DFT results

| Compound | Symmetry | System | Functional | Remark | Result |
|---|---|---|---|---|---|
| β-Si$_{3}$N$_{4}$(0001) functionalized with NH$_{2}$ at 6.0/nm² and NH at 6.0/nm² | - | band of the antisymmetric Hf-N stretch of NH2 bonded to Hf (2 modes per cell) at the reacting site after the step N-HfCl(NH2)2* + NH3 → N-Hf(NH2)3* + HCl (earlier: HfCl4 binds at N-H and loses Cl as HCl, then NH3 replaces the grafted group's Cl with NH2, releasing HCl (twice)), cell area 1.5 nm² | GGA-PBEsol | the product may have lower forms | d$_{avg}$ of the bonds involved in the stretching mode 2.100 angstrom |
| HfO$_{4}$Zr | Pc | W-on-Hf substitution adjacent to the Zr vacancy, polar orthorhombic phase, Hf and Zr in alternate (001) planes, charge -1, spin 1/2, about C1 symmetry, nucleus: Hf with 7 O at 2.01 to 2.29 Å, 2.12 Å from the atom with the most spin | HSE06 | this charge is never the stable one; the isotropic part lacks core polarization | ¹⁷⁷Hf principal hyperfine coupling constant (smallest in magnitude) -21.4 MHz; intermediate-magnitude principal value of the ¹⁷⁷Hf hyperfine tensor -22.5 MHz; hafnium-177 hyperfine interaction tensor eigenvalue farthest from zero -24.0 MHz |
| fluorinated wurtzite ZnO(10-10), with 11.9 F per nm² | - | band of the antisymmetric Zn-F stretch of F bonded to two Zn (mixed with the antisymmetric Zn-O stretch of O bonded to four Zn; antisymmetric Zn-F stretch of F bonded to three Zn; 9 modes per cell), cell area 1.3 nm² | r²SCAN+rVV10 | not checked against measurements | surface-normal component of the infrared intensity per cell 4.7 km/mol |
| indiffusion of atomic chlorine at the aluminum/ruthenium-terminated RuAl(110) surface | - | Cl coverage 1.3 nm⁻², inward, lowest-energy surface site → lowest-energy site at 2.15–4.3 Å depth | r²SCAN+rVV10 on rescaled rev-vdW-DF2 geometries | not checked against measurements; the slab may have a lower magnetic state; the saddle leads to a state with a displaced host atom | zero-point-exclusive overall barrier height 7.24 eV |
| polar orthorhombic HfO$_{2}$ (space group 29) with cation-site Be at 3.12% and compensating O vacancies on 1.56% of the O sublattice | - | in-plane lattice fixed to the polar phase's (111) plane at 0% biaxial strain, most stable orientation of this phase, one Hf$_{31}$BeO$_{63}$ special quasirandom structure | GGA-PBEsol | not checked against measurements | energy relative to the polar o-phase (Pca2_1) film 0.0 meV per formula unit |
| vacancy on the O sublattice at the 180° ferroelectric domain wall on (010) in polar orthorhombic (Pca2₁) HfO$_{2}$ | - | defect of charge +1 at the 4-coordinated O site (0.25, 0.25, 0.25) in paraelectric parent coordinates, one per 53 Å² of wall, tetragonal pattern unreversed, polar layers unshifted, oxygen staying within its cation tetrahedron as the wall advances | PBEsol on r²SCAN+rVV10 geometries | not checked against measurements; uncorrected for its images' field, which can attract the wall | energy barrier for the domain wall to step through the defect in the easier direction 0.051 eV; energy barrier for the DW to step through the point defect, hard direction of motion 0.405 eV; overall migration barrier of the domain wall past the defect in the easier direction 0.679 eV; E$_{a}$ for domain-wall motion past the defect (overall, hard direction) 0.679 eV |
| zinc-blende CdTe | F-43m | Sb on Cd's site, net spin 0 μB at charge +1 and 1 μB at charge 0 | HISS | one vibration describes it poorly; from an extrapolated curve; such values missed their lab check | Huang–Rhys S of the final charge state 0 after a vertical transition at the geometry of charge state +1 110 |
| c-CH$_{2}$CHCHCHCHCH/Ir(100) | - | - | rev-vdW-DF2 | this method missed its lab check | formation energy relative to CH$_{4}$(g) and H$_{2}$(g) 3.28 eV |
| Ta(110) surface, no adsorbates or surface termination groups | - | reaction WCl4* → WCl3* + Cl* (further dissociation; following WCl5 → WCl4* + Cl*; the grafted W is bonded to four Ta of the surface), 1.23 nm² surface cell | rev-vdW-DF2//r²SCAN+rVV10 | not checked against measurements; other bonds change too; the starting surface has a lower form | activation energy of the reverse reaction 1.67 eV |
| single H trapped at an O vacancy in amorphous In–W–O with an In:W cation ratio of 14:1 | - | site mean, E$_{F}$ set to the CBM, μ values = ½E(O$_{2}$) and ½E(H$_{2}$) | HSE06 | a learned potential made the glass; not checked against measurements; single trapped electrons weren't searched, and may be lower in hybrids | defect formation energy E^f[X^q] for q = +1 2.63 eV |
| amorphous SiO$_{2}$ surface with 4.1 OH groups per nm² | - | band of the Si-O stretch of O bonded to Hf and Si (mixed with the antisymmetric Hf-O stretch of O bonded to Hf and Si; Si-O stretch of OH bonded to Si; the lower in wavenumber of 2 such; one mode per cell) at the reacting site after the step O-H* + O-HfI3* → (O)2HfI2* + HI (earlier: HfI4 binds at O-H and loses I as HI), cell area 1.5 nm² | GGA-PBEsol | such values missed their lab check in r2SCAN+rVV10; one small patch, and a learned potential made the glass; the product may have lower forms | vibrational frequency in the harmonic approximation 963 cm^-1 |
| Ni$_{3}$Si | Pm$\bar{3}$m | Ar trapped at a vacancy of Ni, Ar–vacancy complex with 11 Ni and 1 Si neighbours plus one Si-on-Ni antisite, vacancy formation included, μ_Ar = Ar gas, μ_Ni = pure Ni | r²SCAN | not checked against measurements | E$_{sol}$ (no ZPE) 8.74 eV; ZPE-corrected solution energy 8.78 eV |